First-principles data

We ran DFT (r2SCAN) on LaIr3Ni2 (P6/mmm) and found that its volume is 16.2 Å3/atom. We ran DFT-PBEsol on tetragonal BiLa$_2$As (P4/mmm, #123) (external pressure of 2 GPa) and found that its volume is 30.9 Å3/atom. When tetragonal Mg$_3$FeLu$_4$ (P4/mmm, #123) is calculated with PET-OMat-S (machine-learned potential), the volume is 23.9 Å3/atom. When Ir2HgGa (Fm-3m) is calculated with DFT (r2SCAN), the volume is 15.6 Å3/atom.